## single Si atom adsorbed on Pd(100)
r2SCAN+rVV10 results
remark: this method missed its lab check on barriers; the slab's magnetism may be an artefact
adatom migration barrier for hopping in the most favourable direction: 1.705 eV
E<sub>a</sub> (exchange mechanism, adatom with surface atom): 0.566 eV

## Ge(111), with one H on each top Ge atom, after replacing 2.4 H per nm² by Cl, 1.25 nm² cell
r2SCAN+rVV10 results
mean Bader charge before modification of surface Ge bonded to 1 Cl of the added atoms: 0.31 e
post-modification mean Bader charge of surface Ge bound to 1 added Cl: 0.46 e
initial mean bond distance to back-bonded Ge neighbors, intact bonds, for surface Ge that takes up 1 added Cl: 2.438 angstrom
mean Ge–Ge back-bond length after modification, intact back bonds of surface Ge bonded to 1 added Cl: 2.441 angstrom

## the third transition state in the aqueous cleavage of the Si-O bond of Si(OSiH3)(OH)2-OH (a cluster model of SiO2) by water, 3 further explicit waters, in pure water, associative path; at this point: 2 H transfers
ωB97M-V/SMD//B3LYP-D4 results
Wiberg bond order (WBO) of the silicon–oxygen bond to the leaving group: 0.52
intrinsic atomic orbital (IAO) charge on the Si center: 1.86 e
leaving-oxygen IAO charge: -0.87 e

## Hf in P63/mmc, in tension along [2-1-10], other stresses relaxed
r2SCAN results
interatomic distance for the most elongated Hf–Hf neighbor pair under 0% tensile strain: 3.194 angstrom
interatomic distance for the most elongated Hf–Hf neighbor pair under 1% tensile strain: 3.226 angstrom
interatomic distance for the most elongated Hf–Hf neighbor pair under 2.5% tensile strain: 3.274 angstrom
interatomic distance for the most elongated Hf–Hf neighbor pair under 5% tensile strain: 3.354 angstrom
interatomic distance for the most elongated Hf–Hf neighbor pair under 6.2% tensile strain: 3.394 angstrom
interatomic distance for the most elongated Hf–Hf neighbor pair under 6.9% tensile strain: 3.416 angstrom

## SiH<sub>4</sub>* → SiH<sub>3</sub>* + H* on CsCl-type RuSi(110), Ru/Si termination, 2.1 C(CH2)3 per nm² precoverage, 0.97 nm² cell, tmm: trimethylenemethane
r2SCAN+rVV10//rev-vdW-DF2 results
remark: not checked against measurements; it may split as it lands
reaction energy for separately adsorbed reactants and products: -0.20 eV

## zinc-blende GaAs, Mg<sub>Ga</sub>-H<sub>i</sub>, charge -1, spin 1/2, about Cs symmetry, nucleus: As with 4 Ga at 2.44 to 2.46 Å, 5.73 Å from the atom with the most spin
HSE06 results
remark: this charge is never the stable one; not fully relaxed; the isotropic part lacks core polarization; in a test radical the isotropic part was over 25% off the all-electron value
principal HFCC A(⁷⁵As), smallest in magnitude: 194 MHz
⁷⁵As hyperfine principal component A<sub>2</sub> (ordered by magnitude): 200 MHz
largest-magnitude principal value of the ⁷⁵As hyperfine tensor: 246 MHz

## α-quartz SiO<sub>2</sub>(10-10) with 7.6 × 10¹⁴ vicinal silanols cm⁻², etch step (*O)2Si(OH)2 + H2O(g) → (*O)Si(OH)3 + *OH (H2O breaking the Si-O back bond, with a neighbouring group of the surface as the proton's relay; once the site has reacted with 1 H2O), 1.31 nm² cell
HSE06-D3(BJ)//r2SCAN+rVV10 with a ωB97M-V cluster correction results
remark: not checked against measurements
binding energy of the reactant to the surface (negative if bound): -0.60 eV
product energy relative to the separated reactants: 0.06 eV

## a-In–Ga–Zn–O with cation ratio In:Ga:Zn = 2:1:2, O atom (neighbours Zn at 1.88 Å (which has 4 O), Zn at 1.88 Å (4 O), In at 2.03 Å (5 O); 2.48 Å from the defect) at interstitial H (charge -1; as H on metal; nearest metals In at 1.8 Å, In at 2.0 Å, Zn at 2.4 Å, Zn at 2.7 Å and In at 3.2 Å)
r2SCAN results
remark: such values missed their lab check; a learned potential made the glass; usually not the lowest form at this charge
¹⁷O QCC (C_Q): 4.48 MHz
asymmetry η<sub>Q</sub> of the quadrupole coupling tensor: 0.65

## a-In–Ga–Zn–O with cation ratio In:Ga:Zn = 1:3:6, O atom (bonded to 1 Ga and 2 Zn at 1.78 to 2.31 Å), defect-free, quenched sample 6
r2SCAN with semicore states results
remark: such values missed their lab check; a learned potential made the glass; the sign means little, as η is near 1
¹⁷O QCC (C_Q): 4.37 MHz

## stepped Ru(10-15) with one Ru atom at a depth of 0.8 Å replaced by Zr
rev-vdW-DF2 results
remark: this method missed its lab check on pure metals
E<sub>f</sub>(Zr_Ru) with respect to solid Zr and Ru: -1.79 eV
segregation energy relative to the equivalent site 3.9 Å below the surface (negative if this site is favored): -1.18 eV

## anatase TiO2 (I41/amd) with Ta on 3.12% of the Ti sites (9.1×10²⁰ cm⁻³), periodic array of neutral dopants, at the undoped r2SCAN lattice, no spin-orbit coupling
TASK on r2SCAN geometries results
remark: not checked against measurements
VBM shift upon doping, with host-core alignment: -0.055 eV
unfolded spectral weight of the valence band maximum: 99 %
Ta share of the VB edge: 0.1 %
change in CBM energy due to doping, with the host atom cores as reference: 0.030 eV
retained spectral weight at the conduction band minimum (CBM): 99 %
fraction of the conduction band edge state on tantalum: 1.2 %

## rutile SnO<sub>2</sub> in P4<sub>2</sub>/mnm, Hf<sub>i</sub> defect, in the lowest form on its migration path
HSE06 results
remark: not checked against measurements
P<sub>min</sub> (q = +4, E<sub>F</sub> at VBM), lowest principal value of the elastic dipole tensor P<sub>ij</sub> (P > 0 for expansion): 17.2 eV
elastic dipole P<sub>mid</sub> (intermediate eigenvalue, positive for outward expansion of the crystal), charge +4, E<sub>F</sub> = VBM: 18.0 eV
largest principal value of the elastic dipole tensor in charge state +4 with the Fermi level at the VBM (positive for lattice expansion): 30.3 eV